At the PBEsol level, SrAc₂S₂H₄(100) surface (I4/mmm) (film thickness 6.2 Å) shows an electron affinity of 2.88 eV. According to HSEsol, the (11-20) surface of BeZnS2 (Cm) (3.6 Å film) has an electron affinity of 2.46 eV. According to LDA, the (010) surface of Ga2Al2NP3 (Cm) (9.1 Å film) has an electron affinity of 4.49 eV. At the rev-vdW-DF2 level, Sc₂S₂Se(100) surface (Immm) (film thickness 7.4 Å) shows an electron affinity of 4.14 eV. At the r²SCAN level, a tellurium substitutional on sulfur (next to 2 Sn and 1 Ti) in a sheet of TiSn₃S₂Se₆ (12.5% Te-doped) shows an electron affinity of 5.81 eV. According to PBEsol, ordered K₀.₄Li₀.₆Br(010) surface (C2/m) (film thickness 8.4 Å) has an electron affinity of 2.00 eV. At the HSE06 level, the (010) surface of Ca2HfPbO6 (P21/c) (8.7 Å film) shows an electron affinity of 3.98 eV. At the MS2 level, K₂NaNbSe₄(100) surface (I4̄2m) (film thickness 12.0 Å) shows an electron affinity of 3.88 eV.